{"compound": "a-InGaZnO4", "system": "O atom (neighbours Zn at 1.93 Å (which has 4 O), In at 2.13 Å (5 O), In at 2.13 Å (5 O), Zn at 2.40 Å (6 O); 2.49 Å from the defect) at an O vacancy holding two H (charge +1; as two H on metals; the missing O was bonded to 1 Ga and 3 Zn; nearest metals Zn at 1.8 Å, Zn at 1.9 Å, Zn at 2.6 Å, Ga at 3.1 Å and In at 3.4 Å)", "method": "HSE06 on r2SCAN geometries", "remark": "a learned potential made the glass; the structure isn't a minimum in HSE06; this form is never the stable one in HSE06", "isotropic ¹⁷O hyperfine coupling [MHz]": -15.9, "principal ¹⁷O hyperfine value (smallest in size) [MHz]": 2.6, "principal ¹⁷O hyperfine value (middle in size) [MHz]": 2.9, "principal ¹⁷O hyperfine value (largest in size) [MHz]": -53.3}
{"compound": "amorphous In-Ga-Zn oxide (In:Ga:Zn = 1:3:6)", "system": "O atom (neighbours Zn at 2.03 Å (which has 4 O), Zn at 2.03 Å (4 O), In at 2.15 Å (5 O), In at 2.15 Å (4 O); 3.0 Å from the defect) at an O vacancy (charge +1; the missing O was bonded to 3 In and 1 Zn; nearest metals In at 2.3 Å, Zn at 2.5 Å, In at 2.5 Å, In at 2.6 Å and In at 3.0 Å)", "method": "HSE06 on r2SCAN geometries", "remark": "not checked against measurements; a learned potential made the glass; it may ionize in a larger cell; this form is never the stable one in HSE06", "isotropic ¹⁷O hyperfine coupling [MHz]": -155, "principal ¹⁷O hyperfine value (smallest in size) [MHz]": -142, "principal ¹⁷O hyperfine value (middle in size) [MHz]": -143, "principal ¹⁷O hyperfine value (largest in size) [MHz]": -179}
{"compound": "amorphous In-Ga-Zn oxide (In:Ga:Zn = 2:1:2)", "system": "O atom (neighbours Zn at 1.90 Å (which has 3 O), In at 2.21 Å (4 O), In at 2.27 Å (4 O), In at 2.37 Å (6 O); 2.87 Å from the defect) at an O vacancy (charge +1; the missing O was bonded to 1 In and 3 Zn; nearest metals In at 2.2 Å, Zn at 2.2 Å, Zn at 2.3 Å, Zn at 2.5 Å and Zn at 3.7 Å)", "method": "LAK on r2SCAN geometries", "remark": "not checked against measurements; a learned potential made the glass; it may ionize in a larger cell; this form is never the stable one in HSE06", "isotropic ¹⁷O hyperfine coupling [MHz]": -97.0, "principal ¹⁷O hyperfine value (smallest in size) [MHz]": -86.0, "principal ¹⁷O hyperfine value (middle in size) [MHz]": -86.0, "principal ¹⁷O hyperfine value (largest in size) [MHz]": -118}
{"compound": "a-Ga-Zn-O (cation ratio Ga:Zn = 1:5)", "system": "O atom (neighbours Zn at 1.95 Å (which has 4 O), Zn at 2.00 Å (4 O), Zn at 2.02 Å (4 O), Zn at 2.11 Å (3 O); 2.23 Å from the defect) at an O vacancy (charge +1; the missing O was bonded to 4 Zn; nearest metals Zn at 1.8 Å, Zn at 2.1 Å, Zn at 2.3 Å, Zn at 2.5 Å and Zn at 3.4 Å)", "method": "LAK on r2SCAN geometries", "remark": "not checked against measurements; a learned potential made the glass; this form is never the stable one in HSE06", "isotropic ¹⁷O hyperfine coupling [MHz]": -65.7, "principal ¹⁷O hyperfine value (smallest in size) [MHz]": -58.3, "principal ¹⁷O hyperfine value (middle in size) [MHz]": -58.7, "principal ¹⁷O hyperfine value (largest in size) [MHz]": -80.2}
{"compound": "a-Ga-Zn-O (cation ratio Ga:Zn = 1:1)", "system": "O atom (neighbours Ga at 1.85 Å (which has 4 O), Zn at 1.98 Å (4 O), Zn at 2.05 Å (5 O); H at 2.24 Å; 2.24 Å from the defect) at interstitial H (charge 0; as H on metal; nearest metals Zn at 1.7 Å, Zn at 1.9 Å, Ga at 3.1 Å, Zn at 3.4 Å and Ga at 3.6 Å)", "method": "LAK on r2SCAN geometries", "remark": "a learned potential made the glass; the structure isn't a minimum in HSE06; this form is never the stable one in HSE06", "isotropic ¹⁷O hyperfine coupling [MHz]": -64.0, "principal ¹⁷O hyperfine value (smallest in size) [MHz]": -31.0, "principal ¹⁷O hyperfine value (middle in size) [MHz]": -31.0, "principal ¹⁷O hyperfine value (largest in size) [MHz]": -130}
{"compound": "amorphous In-Ga oxide (In:Ga = 1:5)", "system": "O atom (neighbours Ga at 1.83 Å (which has 3 O), Ga at 1.84 Å (4 O), In at 2.16 Å (5 O); 3.55 Å from the defect) at an O vacancy holding one H (charge 0; as H on metal; the missing O was bonded to 3 Ga; nearest metals Ga at 1.8 Å, Ga at 2.0 Å, Ga at 2.7 Å, Ga at 3.1 Å and Ga at 3.4 Å)", "method": "HSE06 on r2SCAN geometries", "remark": "not checked against measurements; a learned potential made the glass; this form is never the stable one in HSE06", "isotropic ¹⁷O hyperfine coupling [MHz]": -88.0, "principal ¹⁷O hyperfine value (smallest in size) [MHz]": -75.0, "principal ¹⁷O hyperfine value (middle in size) [MHz]": -76.0, "principal ¹⁷O hyperfine value (largest in size) [MHz]": -112}
{"compound": "non-crystalline In–Ga–Zn oxide with [In]:[Ga]:[Zn] = 1:1:2", "system": "O atom (neighbours Ga at 1.81 Å (which has 4 O), Zn at 1.95 Å (4 O), In at 2.06 Å (4 O); 2.77 Å from the defect) at an O vacancy holding one H (charge 0; as H on metal; the missing O was bonded to 2 Ga and 1 Zn; nearest metals In at 1.9 Å, Zn at 2.2 Å, Ga at 2.7 Å, In at 3.0 Å and Ga at 3.1 Å)", "method": "r2SCAN", "remark": "not checked against measurements; a learned potential made the glass; it may ionize in a larger cell; this form is never the stable one in HSE06", "isotropic ¹⁷O hyperfine coupling [MHz]": -68.1, "principal ¹⁷O hyperfine value (smallest in size) [MHz]": -54.3, "principal ¹⁷O hyperfine value (middle in size) [MHz]": -54.5, "principal ¹⁷O hyperfine value (largest in size) [MHz]": -95.5}
{"compound": "amorphous In-Ga-Zn oxide (In:Ga:Zn = 1:2:1)", "system": "O atom (neighbours Ga at 1.80 Å (which has 3 O), In at 2.15 Å (5 O), In at 2.25 Å (6 O); 2.72 Å from the defect) at an O vacancy holding one H (charge 0; as H on metal; the missing O was bonded to 1 In, 1 Ga and 1 Zn; nearest metals In at 2.0 Å, Zn at 2.1 Å, Ga at 2.5 Å, Ga at 3.2 Å and Zn at 3.5 Å)", "method": "HSE06 on r2SCAN geometries", "remark": "not checked against measurements; a learned potential made the glass; this form is never the stable one in HSE06", "isotropic ¹⁷O hyperfine coupling [MHz]": -44.0, "principal ¹⁷O hyperfine value (smallest in size) [MHz]": -28.4, "principal ¹⁷O hyperfine value (middle in size) [MHz]": -28.9, "principal ¹⁷O hyperfine value (largest in size) [MHz]": -74.6}
{"compound": "non-crystalline In–Ga–Zn oxide with [In]:[Ga]:[Zn] = 1:3:2", "system": "O atom (neighbours Ga at 1.80 Å (which has 3 O), Zn at 1.95 Å (5 O), Zn at 1.99 Å (4 O); 2.61 Å from the defect) at an O vacancy holding one H (charge 0; as H on metal; the missing O was bonded to 1 In and 3 Ga; nearest metals Ga at 1.7 Å, In at 2.2 Å, Ga at 2.3 Å, Ga at 2.4 Å and Ga at 3.0 Å)", "method": "LAK on r2SCAN geometries", "remark": "not checked against measurements; a learned potential made the glass; this form is never the stable one in HSE06", "isotropic ¹⁷O hyperfine coupling [MHz]": -14.6, "principal ¹⁷O hyperfine value (smallest in size) [MHz]": -5.8, "principal ¹⁷O hyperfine value (middle in size) [MHz]": -6.0, "principal ¹⁷O hyperfine value (largest in size) [MHz]": -31.9}
{"compound": "amorphous In-Ga-Zn oxide (In:Ga:Zn = 3:2:1)", "system": "O atom (neighbours Zn at 2.03 Å (which has 5 O), In at 2.13 Å (5 O), In at 2.17 Å (5 O), In at 2.19 Å (4 O); 2.76 Å from the defect) at an O vacancy (charge +1; the missing O was bonded to 3 In and 1 Ga; nearest metals In at 1.9 Å, In at 2.3 Å, In at 2.5 Å, Ga at 2.8 Å and In at 3.8 Å)", "method": "LAK on r2SCAN geometries", "remark": "not checked against measurements; a learned potential made the glass; it may ionize in a larger cell; this form is never the stable one in HSE06", "isotropic ¹⁷O hyperfine coupling [MHz]": -108, "principal ¹⁷O hyperfine value (smallest in size) [MHz]": -95.0, "principal ¹⁷O hyperfine value (middle in size) [MHz]": -96.0, "principal ¹⁷O hyperfine value (largest in size) [MHz]": -133}
{"compound": "amorphous Ga-Zn oxide (Ga:Zn = 5:1)", "system": "O atom (neighbours Ga at 1.85 Å (which has 5 O), Ga at 1.86 Å (5 O), Zn at 1.99 Å (4 O); 2.82 Å from the defect) at an O vacancy (charge +1; the missing O was bonded to 2 Ga and 2 Zn; nearest metals Ga at 1.8 Å, Zn at 2.0 Å, Zn at 2.2 Å, Ga at 2.3 Å and Ga at 3.2 Å)", "method": "HSE06 on r2SCAN geometries", "remark": "not checked against measurements; a learned potential made the glass; this form is never the stable one in HSE06", "isotropic ¹⁷O hyperfine coupling [MHz]": -93.0, "principal ¹⁷O hyperfine value (smallest in size) [MHz]": -79.0, "principal ¹⁷O hyperfine value (middle in size) [MHz]": -79.0, "principal ¹⁷O hyperfine value (largest in size) [MHz]": -122}
{"compound": "a-Ga2O3", "system": "O atom (neighbours Ga at 1.87 Å (which has 4 O), Ga at 1.92 Å (5 O), Ga at 1.99 Å (6 O); 2.27 Å from the defect) at an O vacancy holding one H (charge 0; as H on metal; the missing O was bonded to 4 Ga; nearest metals Ga at 1.6 Å, Ga at 2.0 Å, Ga at 2.2 Å, Ga at 2.2 Å and Ga at 3.3 Å)", "method": "HSE06 on r2SCAN geometries", "remark": "not checked against measurements; a learned potential made the glass; it may ionize in a larger cell; this form is never the stable one in HSE06", "isotropic ¹⁷O hyperfine coupling [MHz]": -38.5, "principal ¹⁷O hyperfine value (smallest in size) [MHz]": -29.6, "principal ¹⁷O hyperfine value (middle in size) [MHz]": -30.1, "principal ¹⁷O hyperfine value (largest in size) [MHz]": -55.9}